First-principles data

1. gaseous KC3H9OSi in the saturated vapor over solid K4(OSiMe3)4, molecular solid, space group: F4̄3c, formula units per primitive cell: 2: rev-vdW-DF2 (remark: this method missed its lab check on differences between like compounds; melting and decomposition are ignored; this method overstates metal-organics' vapor pressures, on average over tenfold; this functional's sublimation energies depend on the pseudopotentials) amount fraction at the temperature at which the equilibrium vapour pressure is 1 Torr 5.2e-06
2. gaseous AlC8H20NO in the saturated vapor over solid Al2(C6H14NO)2(Me)4 (C6H14NO has SMILES CC(C)N([O-])C(C)C), molecular crystal, space group P1̄, Z = 1 in the primitive cell: rev-vdW-DF2 (remark: this method missed its lab check on differences between like compounds; melting and decomposition are ignored; this method overstates metal-organics' vapor pressures, on average over tenfold; a very soft mode may overstate the entropy and pressure; this functional's sublimation energies depend on the pseudopotentials) amount fraction at the temperature at which the equilibrium vapour pressure is 1 Torr 0.011
3. gaseous AlC12H26NO3 in the saturated vapor over solid Al2(C11H23NO3)2(Me)2 (C11H23NO3 has SMILES COCCN(CC(C)(C)[O-])CC(C)(C)[O-]), molecular crystal, space group P1̄, Z = 1 in the primitive cell: r2SCAN+rVV10//rev-vdW-DF2 (remark: the same calculation in rev-vdW-DF2 missed its lab check on differences between like compounds; melting and decomposition are ignored) amount fraction at the temperature at which the equilibrium vapour pressure is 1 Torr 0.014
4. gaseous Ag3(C5HF6N2)3 in the saturated vapor over solid Ag3(C5HF6N2)3 (C5HF6N2 has SMILES FC(F)(F)c1cc(C(F)(F)F)[n-]n1), type: molecular crystal, space group: P1̄, Z (primitive): 2, model: ordered (actual crystal disordered): PBE0-D4//rev-vdW-DF2 (remark: the same calculation in rev-vdW-DF2 missed its lab check on differences between like compounds; melting and decomposition are ignored; this method overstates metal-organics' vapor pressures, on average over tenfold; a very soft mode may overstate the entropy and pressure) amount fraction at the temperature at which the equilibrium vapour pressure is 1 Torr 1
5. gaseous Ga2(C2H6NO)2(Et)4 in the saturated vapor over solid Ga2(C2H6NO)2(Et)4 (C2H6NO has SMILES NCC[O-]), molecular crystal, space group P21/c, 2 formula units per primitive cell, hypothetical packing copied from the Al analogue: r2SCAN+rVV10//rev-vdW-DF2 (remark: the same calculation in rev-vdW-DF2 missed its lab check on differences between like compounds; melting and decomposition are ignored; the molecule's bonding changes as it leaves the crystal) amount fraction at the temperature at which the equilibrium vapour pressure is 1 Torr 0.75
6. gaseous CuC5F6HN2 in the saturated vapor over solid Cu3(C5HF6N2)3 (C5HF6N2 has SMILES FC(F)(F)c1cc(C(F)(F)F)[n-]n1), molecular crystal, space group P-1, 2 formula units per primitive cell: rev-vdW-DF2 (remark: this method missed its lab check on differences between like compounds; melting and decomposition are ignored; this method overstates metal-organics' vapor pressures, on average over tenfold; a very soft mode may overstate the entropy and pressure; this functional's sublimation energies depend on the pseudopotentials) amount fraction at the temperature at which the equilibrium vapour pressure is 1 Torr 1.5e-20
7. gaseous ZnC19H37N3 in the saturated vapor over solid Zn2(C17H32N3)2(Et)2 (C17H32N3 has SMILES CCN(CC)C(=NC1CCCCC1)[N-]C1CCCCC1), molecular crystal, space group P-1: r2SCAN-D4//rev-vdW-DF2 (remark: the same calculation in rev-vdW-DF2 missed its lab check on differences between like compounds; melting and decomposition are ignored; this method overstates metal-organics' vapor pressures, on average over tenfold; a very soft mode may overstate the entropy and pressure) amount fraction at the temperature at which the equilibrium vapour pressure is 1 Torr 0.98
8. gaseous Zr2(NMe2)8 in the saturated vapor over solid Zr2(NMe2)8, molecular solid, space group: C2/c, formula units per primitive cell: 2, packing: hypothetical, from the Hf analog: PBE0-D4//rev-vdW-DF2 (remark: the same calculation in rev-vdW-DF2 missed its lab check on differences between like compounds; melting and decomposition are ignored; this method overstates metal-organics' vapor pressures, on average over tenfold; a very soft mode may overstate the entropy and pressure) amount fraction at the temperature at which the equilibrium vapour pressure is 1 Torr 2e-12